Computed values

MoWGeSi3 [Pm] / PET-MAD-S 1.6 (machine-learned potential) / lowest zone-center optical phonon frequency (negative if imaginary) 133.2 1/cm
AlIn2As3 [I-4m2] / PBEsol / lowest zone-center optical phonon frequency (negative if imaginary) 46.68 1/cm
BaSrAl8 [Cmmm] / PBEsol / lowest zone-center optical phonon frequency (negative if imaginary) 64.80 1/cm
wurtzite MgTe / PBE / lowest zone-center optical phonon frequency (negative if imaginary) 39.32 1/cm / average ε∞ 5.481 / static refractive index n(0) averaged over directions 2.341 / optical anisotropy Δn (ne − no) 0.026
Ru2NbTi [P4/mmm], -2.25% uniaxial deformation along [110] / PBEsol / lowest zone-center optical phonon frequency (negative if imaginary) 136.9 1/cm
WMoS4 [P-6m2] / LDA / lowest zone-center optical phonon frequency (negative if imaginary) 32.63 1/cm
NbHfPb2O6 [P4/mmm] / PBEsol / lowest zone-center optical phonon frequency (negative if imaginary) -72.16 1/cm
CuAu-ordered InGaSb2 [P-4m2], -1.2% uniaxial strain along [100] / MACE-MPA-0 (machine-learned potential) / lowest zone-center optical phonon frequency (negative if imaginary) 48.62 1/cm
BaCaTi2O6 [Fm-3m] / PBEsol / lowest zone-center optical phonon frequency (negative if imaginary) -144.0 1/cm
tetragonal ZrO2, +2.4% [001] uniaxial strain, lateral dimensions fixed / PBEsol / lowest zone-center optical phonon frequency (negative if imaginary) 91.10 1/cm
CuW [P4/mmm] / PBEsol / lowest zone-center optical phonon frequency (negative if imaginary) 155.1 1/cm
ZnMg3O4 [P4/mmm], at 5 GPa / PBEsol / lowest zone-center optical phonon frequency (negative if imaginary) 147.6 1/cm / average ε∞ 3.611
WSSe [P-3m1] / GFN1-xTB (tight binding) / lowest zone-center optical phonon frequency (negative if imaginary) 22.91 1/cm
2H-GaCuO2 [P63/mmc] / PET-OMat-S (machine-learned potential) / lowest zone-center optical phonon frequency (negative if imaginary) 47.19 1/cm
plattnerite (PbO2), +0.8% uniaxial deformation along [110] / PBE (remark: doubtful) / lowest zone-center optical phonon frequency (negative if imaginary) 37.41 1/cm
In6P4SbAs [Cm] / r2SCAN / lowest zone-center optical phonon frequency (negative if imaginary) 47.56 1/cm